Formula  System  Functional  Remark  Result
(101)-oriented α-cristobalite SiO2 with a single-silanol surface concentration of 4.9 × 10¹⁴ cm⁻²  C atom (in C4H12NSi; bonded to 3 H and N; one of 2 alike) of the adsorbed product of the step O-H* + SiMe2(NMe2)2 → O-SiMe2(NMe2)* + HNMe2, 0.61 nm⁻² coverage  PBEsol ΔSCF on r2SCAN+rVV10 geometries  its lab check passed, but had no case like this; the product may have lower forms  C 1s binding energy (referenced to the vacuum level of the adsorbate-free surface, calibrated to one measured line) 291.21 eV
Ru(0001) surface with a monolayer of hydrogen adsorbed at fcc hollow sites  C atom (in CHF3, which has no bond to the surface; bonded to H and 3 F) of reacted CF3 (turned into CHF3 (with H from the slab, with no bond to the surface)), 0.99 nm⁻² coverage  RPBE ΔSCF on r2SCAN+rVV10 geometries  its lab check passed, but had no case like this; other products may be lower  C 1s BE (vs. EF, one-point calibration to experiment) 291.71 eV
hydroxylated monoclinic HfO2(-111) surface (2.3 terminal OH/nm², 2.3 bridging OH/nm²)  C atom (bonded to 3 H and C) of intact adsorbed EtOH, 0.76 nm⁻² coverage  PBEsol ΔSCF on r2SCAN+rVV10 geometries  its lab check passed, but had no case like this  C 1s binding energy (referenced to the vacuum level of the adsorbate-free surface, calibrated to one measured line) 290.33 eV